Computed values

crystal; space group; case; method; remark; result
Y₂Ag₃; I4/mmm; at the lattice parameters of Sc₂Ag₃; PBEsol; without LO-TO splitting; top zone-centre optical mode 205 cm^-1
Mg₂VN₃; C2/c; -; PET-MAD-S 1.6+D3(BJ) (machine-learned potential); -; formation enthalpy -1.21 eV/atom
Ti₂AgGa; Fm-3m; -; PET-MAD-S 1.6 (machine-learned potential); -; formation enthalpy -0.11 eV/atom
La₂Rh₄Zn₅In; Cmmm; -; r2SCAN; -; atomic volume 18.2 Å³ per atom
Cs2CdZnF6; Fm-3m; -; PBEsol; -; calculated lowest direct bandgap 3.376 eV
HfMoSe₂Te₂; P-6m2; -; rVV10; -; calculated band-gap energy 0.00 eV
Pb₂Ca₂IBr₇; Cm; -; rVV10; -; formation enthalpy -1.72 eV/atom
Hf₂PdSb₃; P-4m2; -; r2SCAN+SOC; -; atomic volume 22.1 Å³ per atom
NbIrRhPt; Pmmm; -; MACE-MPA-0 (machine-learned potential); -; "Hill shear modulus 156.0 GPa; E_VRH 400.5 GPa; Poisson's ratio from the Hill-averaged bulk and shear moduli 0.284; vL (polycrystal) 5.713 km s⁻¹; speed of sound (shear waves, polycrystal) 3.139 km s⁻¹; Debye temperature ΘD from the average sound velocity 419.7 K"
Sr₂In₃Sn; Cm; -; PBEsol; -; atomic volume 29.2 Å³ per atom
CsTaO3; Pm-3m; -; HSE06; -; calculated lowest direct bandgap 3.117 eV
Fe₂Co; I4/mmm; external pressure of 12 GPa; MACE-MPA-0 (machine-learned potential); without LO-TO splitting; top zone-centre optical mode 287 cm^-1
RbLiZnO₂; C2/m; -; PBEsol; -; bulk elastic modulus 61 GPa
Cu₂Al₃; I4/mmm; -; LDA; -; near-Fermi-level density of states (DOS, window half-width ≈ 0.2 eV) 0.337 states/eV per atom
MgCd₂SSe₂; Cmc2₁; -; SOGGA11; -; formation enthalpy -0.81 eV/atom
GaBP2; P3m1; +3% biaxial strain in the (0001) plane, other dimensions held; r2SCAN; without LO-TO splitting; top zone-centre optical mode 722 cm^-1
Ti₂Li; I4/mmm; -; rVV10; -; "near-Fermi-level density of states (DOS, window half-width ≈ 0.2 eV) 0.876 states/eV per atom; average vF 2.813 10⁵ m/s"
Al₄AsSb₃; P-4m2; -; RS-DDH; -; calculated lowest direct bandgap 1.397 eV
Cd₅OSe₄; I-4m2; -; PBEsol; -; calculated band-gap energy 0.25 eV
Cs₅F₄I; C2/m; -; r2SCAN; -; calculated lowest direct bandgap 3.851 eV
Ca₃ZnN₂O; P4/mmm; -; PBEsol; -; atomic volume 15.0 Å³ per atom
Mg3HgS4; P-43m; -; PET-MAD-S 1.6 (machine-learned potential); -; formation enthalpy -1.31 eV/atom
L21 MnRh₂Ti; -; -; HSE06; -; "near-Fermi-level density of states (DOS, window half-width ≈ 0.2 eV) 0.191 states/eV per atom; spin polarization ratio near the Fermi energy 70.49 %; maximum spin magnetic moment on a single atom 4.288 μ_B"
La₃YSb₄; Cmmm; -; HSE06; -; Debye temperature ΘD from the average sound velocity 242.9 K